Computed values

## RuCu3Al6 in P3m1, No. 156
DFT-PBEsol results
C33: 290.5 GPa
C44: 73.77 GPa
polycrystalline Poisson's ratio ν (Hill average): 0.235
aggregate compressional wave velocity VP: 6.728 km s⁻¹
transverse sound velocity vt of the polycrystalline aggregate: 3.961 km s⁻¹
elastic-constant Debye temperature TD: 532.7 K

## 6H-SiC in P63mc
DFT-PBEsol results
C33: 545.4 GPa
C44: 159.3 GPa
polycrystalline Poisson's ratio ν (Hill average): 0.172
empirically estimated Vickers hardness: 28.10 GPa
aggregate compressional wave velocity VP: 12.08 km s⁻¹
transverse sound velocity vt of the polycrystalline aggregate: 7.601 km s⁻¹
lab value: C33 553 GPa (6H), C44 168 GPa (6H, single crystal, 298 K, mixed polytype specimen, predominantly 6H), Poisson's ratio 0.17 (6H), Knoop hardness 2480 kgf/mm² (6H), longitudinal speed of sound 13260 m/s (6H, 300 K); SiC (phase not stated): transverse speed of sound 7.6 km/s (macroscopically isotropic)

## NaCd2AlTe4 in I-42m, No. 121
DFT-r2SCAN results
C33: 37.00 GPa
C44: 16.23 GPa
polycrystalline Poisson's ratio ν (Hill average): 0.356
aggregate compressional wave velocity VP: 3.222 km s⁻¹
transverse sound velocity vt of the polycrystalline aggregate: 1.522 km s⁻¹
elastic-constant Debye temperature TD: 156.5 K

## MgCdS2 in P-4m2
PBEsol+D3(BJ) results
C33: 70.20 GPa
C44: 24.61 GPa
polycrystalline Poisson's ratio ν (Hill average): 0.380
aggregate compressional wave velocity VP: 4.856 km s⁻¹
transverse sound velocity vt of the polycrystalline aggregate: 2.137 km s⁻¹
elastic-constant Debye temperature TD: 251.2 K

## Mg6GaAl in P4/mmm, No. 123
DFT-r2SCAN results
C33: 77.45 GPa
polycrystalline Poisson's ratio ν (Hill average): 0.269
aggregate compressional wave velocity VP: 5.819 km s⁻¹
transverse sound velocity vt of the polycrystalline aggregate: 3.274 km s⁻¹
elastic-constant Debye temperature TD: 397.8 K

## Sc6In2CN in P4/mmm, No. 123
DFT-r2SCAN results
C33: 227.4 GPa
C44: 89.10 GPa
polycrystalline Poisson's ratio ν (Hill average): 0.177
aggregate compressional wave velocity VP: 6.899 km s⁻¹
transverse sound velocity vt of the polycrystalline aggregate: 4.323 km s⁻¹
elastic-constant Debye temperature TD: 537.8 K

## Os4Ni5 in I4/mmm, No. 139
DFT-r2SCAN results
C33: 473.9 GPa
C44: 177.1 GPa
polycrystalline Poisson's ratio ν (Hill average): 0.301
aggregate compressional wave velocity VP: 5.455 km s⁻¹
transverse sound velocity vt of the polycrystalline aggregate: 2.909 km s⁻¹
elastic-constant Debye temperature TD: 420.6 K

## AlSbSe2Te in P3m1, No. 156
r2SCAN+D3(BJ) results
C33: 53.02 GPa
C44: 12.13 GPa
polycrystalline Poisson's ratio ν (Hill average): 0.286

## Sc3NiGa3Ge2 in P-62m
DFT-r2SCAN results
C33: 195.9 GPa
C44: 83.34 GPa
polycrystalline Poisson's ratio ν (Hill average): 0.267
aggregate compressional wave velocity VP: 5.385 km s⁻¹
transverse sound velocity vt of the polycrystalline aggregate: 3.035 km s⁻¹
elastic-constant Debye temperature TD: 392.8 K

## Sc4AsSe3 in I4/mmm, No. 139
DFT-PBEsol results
C33: 202.4 GPa
C44: 31.56 GPa
polycrystalline Poisson's ratio ν (Hill average): 0.269
aggregate compressional wave velocity VP: 5.493 km s⁻¹
transverse sound velocity vt of the polycrystalline aggregate: 3.086 km s⁻¹
elastic-constant Debye temperature TD: 378.6 K

## Ca2ScAg4Ge3 in P-4m2, No. 115
DFT-PBEsol results
C33: 118.9 GPa
C44: 28.81 GPa
polycrystalline Poisson's ratio ν (Hill average): 0.338
aggregate compressional wave velocity VP: 4.170 km s⁻¹
transverse sound velocity vt of the polycrystalline aggregate: 2.065 km s⁻¹
elastic-constant Debye temperature TD: 251.9 K

## CaSbO3 in R-3
DFT-PBEsol results
C33: 162.8 GPa
C44: 56.43 GPa
median energy of optical excitations: 5.692 eV
polycrystalline Poisson's ratio ν (Hill average): 0.305
aggregate compressional wave velocity VP: 6.349 km s⁻¹
transverse sound velocity vt of the polycrystalline aggregate: 3.362 km s⁻¹

## W3In in P4/mmm, No. 123
DFT-r2SCAN results
C33: 259.3 GPa
C44: 128.4 GPa
polycrystalline Poisson's ratio ν (Hill average): 0.306
aggregate compressional wave velocity VP: 4.482 km s⁻¹
transverse sound velocity vt of the polycrystalline aggregate: 2.370 km s⁻¹
elastic-constant Debye temperature TD: 306.1 K

## W3Mo3Ni2 in P4mm
DFT-HSE06 results
C33: 330.2 GPa
C44: 152.1 GPa
polycrystalline Poisson's ratio ν (Hill average): 0.361

## HgCdTe2 in P63mc
DFT-r2SCAN results
C33: 68.46 GPa
C44: 11.68 GPa
polycrystalline Poisson's ratio ν (Hill average): 0.345
aggregate compressional wave velocity VP: 2.969 km s⁻¹
transverse sound velocity vt of the polycrystalline aggregate: 1.444 km s⁻¹
elastic-constant Debye temperature TD: 147.3 K

## Au2NiSn in P4/nmm, No. 129
BEEF-vdW results
C33: 103.4 GPa
C44: 2.18 GPa
polycrystalline Poisson's ratio ν (Hill average): 0.460
aggregate compressional wave velocity VP: 2.865 km s⁻¹
transverse sound velocity vt of the polycrystalline aggregate: 0.783 km s⁻¹
elastic-constant Debye temperature TD: 102.0 K